Computed values

compound  symmetry  functional  formation energy per atom [eV atom⁻¹]  observed
Sc2NiPd  Fm-3m  DFT-PBEsol  -0.7  -
zinc-blende BP  F-43m  MS2  -0.5  formation enthalpy = -29 kcal/mol (cubic, 295 K, from violet phosphorus)
HfMoC  P3m1  DFT (LDA)  -0.5  -
ordered YSe0.75S0.25  Pm-3m  DFT-PBEsol  -1.9  -